| crystal | system | theory | remark | result |
|---|---|---|---|---|
| Ga-Zn-O in the amorphous phase (Ga:Zn at. ratio 5:1) | O atom (bonded to 1 Ga and 2 Zn; to 2 Ga and 2 Zn without the defect; 2.59 Å from the defect) at an O vacancy with one H 3.9 Å away (charge -1; as H on metal; the missing O was bonded to 2 Ga and 2 Zn; the metals nearest to the vacant site are Ga at 1.4 Å, Ga at 1.7 Å, Ga at 2.1 Å, Ga at 3.0 Å and Ga at 3.6 Å) | r2SCAN | such values missed their lab check; a learned potential made the glass; metals trap two of the electrons | NQCC C_Q for ¹⁷O 5.09 MHz; electric-field-gradient (EFG) asymmetry η 0.72 |
| amorphous InGaZnO_x (In/Ga/Zn molar ratio 5/1/6) | O atom (bonded to 3 In and 1 Zn; 3.51 Å from the defect) at interstitial H (charge +1; as a hydroxyl; nearest metals In at 2.5 Å, In at 2.6 Å, In at 2.7 Å, Ga at 2.7 Å and Zn at 3.0 Å) | r2SCAN | such values missed their lab check; a learned potential made the glass | NQCC C_Q for ¹⁷O 3.69 MHz; electric-field-gradient (EFG) asymmetry η 0.11 |
| In-Ga-O in the amorphous phase (In:Ga at. ratio 1:5) | O atom (bonded to 1 In and 2 Ga; 2.90 Å from the defect) at an O vacancy holding two H (charge +2; as one H on metal and a hydroxyl; the missing O was bonded to 1 In and 2 Ga; nearest metals Ga at 1.8 Å, Ga at 1.9 Å, In at 2.5 Å, Ga at 3.2 Å and Ga at 3.6 Å) | HSE06 on r2SCAN geometries | such values missed their lab check; a learned potential made the glass | NQCC C_Q for ¹⁷O 5.61 MHz |
| amorphous InGaZnO_x (In/Ga/Zn molar ratio 1/4/1) | O atom (bonded to 2 In, 1 Ga and 1 Zn; 3.88 Å from the defect) at an O vacancy holding two H (charge 0; as two H on metals; the missing O was bonded to 3 Ga and 1 Zn; nearest metals Ga at 1.7 Å, Ga at 2.0 Å, Ga at 2.4 Å, Zn at 2.7 Å and Ga at 3.5 Å) | r2SCAN | such values missed their lab check; a learned potential made the glass; the sign means little, as η is near 1 | NQCC C_Q for ¹⁷O -3.19 MHz; electric-field-gradient (EFG) asymmetry η 0.90 |
| In-Ga-O in the amorphous phase (In:Ga at. ratio 1:2) | O atom (bonded to 1 In and 2 Ga; 2.57 Å from the defect) at an O vacancy holding one H (charge -1; as H on metal; the missing O was bonded to 3 Ga; nearest metals Ga at 2.0 Å, Ga at 2.0 Å, Ga at 2.6 Å, In at 3.2 Å and Ga at 3.3 Å) | r2SCAN | such values missed their lab check; a learned potential made the glass; metals trap two of the electrons, and in HSE06 such forms are almost never as stable as charge +1 | NQCC C_Q for ¹⁷O 5.41 MHz; electric-field-gradient (EFG) asymmetry η 0.70 |
| amorphous InGaZnO_x (In/Ga/Zn molar ratio 3/2/1) | O atom (bonded to 2 In and 1 Ga; 2.88 Å from the defect) at an O vacancy holding one H (charge -1; as H on metal; the missing O was bonded to 1 In, 1 Ga and 1 Zn; nearest metals Zn at 1.9 Å, Ga at 1.9 Å, In at 2.2 Å, Ga at 3.2 Å and In at 3.7 Å) | LAK on r2SCAN geometries | such values missed their lab check; a learned potential made the glass; metals trap two of the electrons, and in HSE06 such forms are almost never as stable as charge +1 | NQCC C_Q for ¹⁷O 5.26 MHz |
| In-Ga-O in the amorphous phase (In:Ga at. ratio 2:1) | O atom (bonded to 1 In and 2 Ga; 3.06 Å from the defect) at an O vacancy holding one H (charge +1; as H on metal; the missing O was bonded to 2 In and 2 Ga; nearest metals Ga at 2.0 Å, In at 2.0 Å, In at 2.2 Å, Ga at 2.5 Å and Ga at 3.7 Å) | r2SCAN | such values missed their lab check; a learned potential made the glass | NQCC C_Q for ¹⁷O 4.08 MHz; electric-field-gradient (EFG) asymmetry η 0.85 |
| In-Zn-O in the amorphous phase (In:Zn at. ratio 1:5) | O atom (bonded to 2 In and 2 Zn; 2.88 Å from the defect) at an O vacancy holding one H (charge -1; as H on metal; the missing O was bonded to 1 In and 3 Zn; nearest metals Zn at 1.7 Å, Zn at 1.9 Å, In at 2.1 Å, Zn at 2.6 Å and Zn at 2.9 Å) | r2SCAN | such values missed their lab check; a learned potential made the glass; it may ionize in a larger cell; metals trap two of the electrons, and in HSE06 such forms are almost never as stable as charge +1 | NQCC C_Q for ¹⁷O -1.50 MHz; electric-field-gradient (EFG) asymmetry η 0.25 |
| amorphous-phase Ga2O3 | O atom (bonded to 3 Ga; 2.68 Å from the defect) at interstitial H (charge -1; as H on metal; nearest metals Ga at 1.6 Å, Ga at 2.0 Å, Ga at 2.7 Å, Ga at 2.9 Å and Ga at 2.9 Å) | LAK on r2SCAN geometries | such values missed their lab check; a learned potential made the glass; usually not the lowest form at this charge | NQCC C_Q for ¹⁷O 5.14 MHz |
| In-Zn-O in the amorphous phase (In:Zn at. ratio 1:1) | O atom (bonded to 2 In and 2 Zn; 3.20 Å from the defect) at an O vacancy (charge 0; the missing O was bonded to 2 In and 2 Zn; nearest metals In at 1.4 Å, Zn at 1.7 Å, In at 2.6 Å, Zn at 2.7 Å and Zn at 3.0 Å) | LAK on r2SCAN geometries | such values missed their lab check; a learned potential made the glass; it may ionize in a larger cell | NQCC C_Q for ¹⁷O -2.42 MHz |
| In-Zn-O in the amorphous phase (In:Zn at. ratio 1:2) | O atom (bonded to 1 In and 3 Zn; 3.54 Å from the defect) at interstitial H (charge -1; as a hydroxyl; nearest metals Zn at 2.5 Å, Zn at 2.7 Å, In at 2.8 Å, Zn at 2.8 Å and In at 3.1 Å) | r2SCAN | such values missed their lab check; a learned potential made the glass; it may ionize in a larger cell; metals trap two of the electrons, and in HSE06 such forms are almost never as stable as charge +1; includes a lasting rearrangement of the glass | NQCC C_Q for ¹⁷O -1.65 MHz; electric-field-gradient (EFG) asymmetry η 0.48 |
| In-Ga-O in the amorphous phase (In:Ga at. ratio 3:1) | O atom (bonded to 3 In; 3.63 Å from the defect) at an O vacancy holding two H (charge +2; as one H on metal and a hydroxyl; the missing O was bonded to 3 In and 1 Ga; nearest metals In at 2.1 Å, Ga at 2.2 Å, In at 2.2 Å, In at 2.5 Å and In at 3.4 Å) | r2SCAN | such values missed their lab check; a learned potential made the glass | NQCC C_Q for ¹⁷O 4.49 MHz; electric-field-gradient (EFG) asymmetry η 0.50 |
| amorphous InGaZnO_x (In/Ga/Zn molar ratio 3/1/1) | O atom (bonded to 3 In and 1 Ga; 3.56 Å from the defect) at an O vacancy (charge 0; the missing O was bonded to 4 In; nearest metals In at 1.8 Å, In at 2.1 Å, In at 2.4 Å, In at 2.6 Å and In at 3.8 Å) | r2SCAN | such values missed their lab check; a learned potential made the glass | NQCC C_Q for ¹⁷O 2.53 MHz; electric-field-gradient (EFG) asymmetry η 0.30 |
| amorphous InGaZnO_x (In/Ga/Zn molar ratio 2/3/1) | O atom (bonded to 1 In, 1 Ga and 1 Zn at 1.81 to 2.07 Å), defect-free, quenched sample 8 | r2SCAN with semicore states | such values missed their lab check; a learned potential made the glass | NQCC C_Q for ¹⁷O 4.33 MHz |
| amorphous Ga-Zn oxide (Ga:Zn = 1:2) | O atom (bonded to 1 Ga and 3 Zn at 1.87 to 2.08 Å), defect-free, quenched sample 5 | LAK on r2SCAN geometries | such values missed their lab check; a learned potential made the glass | NQCC C_Q for ¹⁷O -3.51 MHz |
| Ga-Zn-O in the amorphous phase (Ga:Zn at. ratio 1:1) | O atom (bonded to 1 Ga and 2 Zn; 3.61 Å from the defect) at an O vacancy (charge +2; the missing O was bonded to 1 Ga and 3 Zn; nearest metals Ga at 2.2 Å, Zn at 2.7 Å, Zn at 2.8 Å, Zn at 2.8 Å and Zn at 3.1 Å) | HSE06 on r2SCAN geometries | such values missed their lab check; a learned potential made the glass; includes a lasting rearrangement of the glass; the sign means little, as η is near 1 | NQCC C_Q for ¹⁷O -5.02 MHz |
| amorphous InGaZnO_x (In/Ga/Zn molar ratio 4/1/1) | O atom (bonded to 1 In and 2 Ga at 1.82 to 2.20 Å), defect-free, quenched sample 6 | LAK on r2SCAN geometries | such values missed their lab check; a learned potential made the glass | NQCC C_Q for ¹⁷O 5.54 MHz |
| In-Zn-O in the amorphous phase (In:Zn at. ratio 1:3) | O atom (bonded to 1 In and 3 Zn; 2.49 Å from the defect) at an O vacancy with one H 3.0 Å away (charge -1; as H on metal; the missing O was bonded to 1 In and 3 Zn; the metals nearest to the vacant site are Zn at 1.4 Å, Zn at 1.5 Å, In at 2.1 Å, Zn at 2.5 Å and Zn at 3.2 Å) | HSE06 on r2SCAN geometries | such values missed their lab check; a learned potential made the glass; it may ionize in a larger cell; metals trap two of the electrons, and in HSE06 such forms are almost never as stable as charge +1; the sign means little, as η is near 1 | NQCC C_Q for ¹⁷O 1.40 MHz |
| amorphous-phase In2O3 | O atom (bonded to 4 In; to 3 In without the defect; 3.34 Å from the defect) at an O vacancy holding two H (charge 0; as two H on metals; the missing O was bonded to 3 In; nearest metals In at 2.2 Å, In at 2.3 Å, In at 2.4 Å, In at 3.2 Å and In at 3.2 Å) | HSE06 on r2SCAN geometries | such values missed their lab check; a learned potential made the glass | NQCC C_Q for ¹⁷O 2.60 MHz |
| In-Ga-O in the amorphous phase (In:Ga at. ratio 1:1) | O atom (bonded to 2 In and 1 Ga; 2.37 Å from the defect) at an O vacancy holding one H (charge -1; as H on metal; the missing O was bonded to 3 In and 1 Ga; nearest metals Ga at 1.7 Å, In at 2.0 Å, In at 2.4 Å, In at 2.7 Å and In at 2.9 Å) | LAK on r2SCAN geometries | such values missed their lab check; a learned potential made the glass; the structure isn't a minimum in HSE06; it may ionize in a larger cell; metals trap two of the electrons, and in HSE06 such forms are almost never as stable as charge +1 | NQCC C_Q for ¹⁷O 4.88 MHz |
| amorphous InGaZnO4 | O atom (bonded to 2 In, 1 Ga and 1 Zn; 2.89 Å from the defect) at interstitial H (charge -1; as H on metal; nearest metals Zn at 1.6 Å, In at 1.9 Å, Zn at 2.5 Å, Ga at 3.5 Å and Ga at 3.5 Å) | HSE06 on r2SCAN geometries | such values missed their lab check; a learned potential made the glass; usually not the lowest form at this charge | NQCC C_Q for ¹⁷O 2.85 MHz |
| Ga-Zn-O in the amorphous phase (Ga:Zn at. ratio 2:1) | O atom (bonded to 2 Ga and 1 Zn; 3.53 Å from the defect) at interstitial H (charge -1; as a hydroxyl; nearest metals Ga at 2.4 Å, Zn at 2.6 Å, Zn at 2.7 Å, Zn at 3.1 Å and Ga at 3.2 Å) | LAK on r2SCAN geometries | such values missed their lab check; a learned potential made the glass; metals trap two of the electrons | NQCC C_Q for ¹⁷O 5.64 MHz |
| amorphous InGaZnO_x (In/Ga/Zn molar ratio 2/1/2) | O atom (bonded to 2 In and 1 Ga at 1.84 to 2.25 Å), defect-free, quenched sample 5 | LAK on r2SCAN geometries | such values missed their lab check; a learned potential made the glass | NQCC C_Q for ¹⁷O 4.27 MHz |
| amorphous InGaZnO_x (In/Ga/Zn molar ratio 1/2/1) | O atom (bonded to 1 Ga and 3 Zn at 1.90 to 2.12 Å), defect-free, quenched sample 8 | LAK on r2SCAN geometries | such values missed their lab check; a learned potential made the glass | NQCC C_Q for ¹⁷O 1.69 MHz |
| amorphous InGaZnO_x (In/Ga/Zn molar ratio 5/1/3) | O atom (bonded to 2 In and 2 Zn at 2.02 to 2.26 Å), defect-free, quenched sample 6 | LAK on r2SCAN geometries | such values missed their lab check; a learned potential made the glass | NQCC C_Q for ¹⁷O 3.75 MHz |
| In-Zn-O in the amorphous phase (In:Zn at. ratio 2:1) | O atom (bonded to 2 In and 2 Zn; 3.66 Å from the defect) at interstitial H (charge -1; as H on metal; nearest metals Zn at 1.7 Å, In at 2.1 Å, In at 2.2 Å, In at 3.0 Å and In at 3.0 Å) | HSE06 on r2SCAN geometries | such values missed their lab check; a learned potential made the glass; usually not the lowest form at this charge | NQCC C_Q for ¹⁷O -2.54 MHz |
| amorphous InGaZnO_x (In/Ga/Zn molar ratio 10/1/1) | O atom (bonded to 2 In and 1 Zn; 3.79 Å from the defect) at interstitial H (charge +1; as a hydroxyl; nearest metals In at 2.6 Å, Ga at 2.7 Å, In at 2.7 Å, In at 3.3 Å and In at 3.4 Å) | HSE06 on r2SCAN geometries | such values missed their lab check; a learned potential made the glass; includes a lasting rearrangement of the glass | NQCC C_Q for ¹⁷O 4.89 MHz |
| amorphous In-Ga-Zn oxide (In:Ga:Zn = 1:3:6) | O atom (bonded to 1 In and 2 Zn; 2.89 Å from the defect) at interstitial H (charge +1; as a hydroxyl; nearest metals Zn at 2.3 Å, Zn at 2.4 Å, Zn at 2.8 Å, Zn at 2.9 Å and In at 2.9 Å) | LAK on r2SCAN geometries | such values missed their lab check; a learned potential made the glass | NQCC C_Q for ¹⁷O 4.76 MHz |
| amorphous In-Ga-Zn oxide (In:Ga:Zn = 2:1:1) | O atom (bonded to 1 In, 1 Ga and 1 Zn; 2.71 Å from the defect) at an O vacancy (charge +2; the missing O was bonded to 2 Ga and 1 Zn; nearest metals Ga at 1.8 Å, Zn at 1.9 Å, Ga at 2.7 Å, Ga at 2.7 Å and Ga at 3.4 Å) | LAK on r2SCAN geometries | such values missed their lab check; a learned potential made the glass | NQCC C_Q for ¹⁷O 4.59 MHz |
| amorphous InGaZnO_x (In/Ga/Zn molar ratio 3/1/2) | O atom (bonded to 2 In and 2 Ga; 3.86 Å from the defect) at an O vacancy (charge +2; the missing O was bonded to 4 In; nearest metals In at 2.3 Å, In at 2.4 Å, In at 2.5 Å, In at 2.6 Å and Ga at 3.5 Å) | HSE06 on r2SCAN geometries | such values missed their lab check; a learned potential made the glass | NQCC C_Q for ¹⁷O 4.00 MHz |
| amorphous In-Ga-Zn oxide (In:Ga:Zn = 1:3:2) | O atom (neighbours Ga at 1.78 Å (which has 3 O), Zn at 2.01 Å (5 O), In at 2.12 Å (5 O); 2.69 Å from the defect) at an O vacancy holding one H (charge +1; as H on metal; the missing O was bonded to 2 Ga and 1 Zn; nearest metals Ga at 1.8 Å, Ga at 1.9 Å, Zn at 2.2 Å, Ga at 2.9 Å and Zn at 3.4 Å) | r2SCAN | such values missed their lab check; a learned potential made the glass | NQCC C_Q for ¹⁷O 4.69 MHz; electric-field-gradient (EFG) asymmetry η 0.89 |
| amorphous InGaZnO_x (In/Ga/Zn molar ratio 2/1/3) | O atom (bonded to 1 In and 3 Zn; 2.16 Å from the defect) at an O vacancy (charge +2; the missing O was bonded to 3 In and 1 Zn; nearest metals In at 2.2 Å, Zn at 2.4 Å, In at 2.4 Å, In at 2.5 Å and Zn at 2.8 Å) | HSE06 on r2SCAN geometries | such values missed their lab check; a learned potential made the glass | NQCC C_Q for ¹⁷O 2.26 MHz |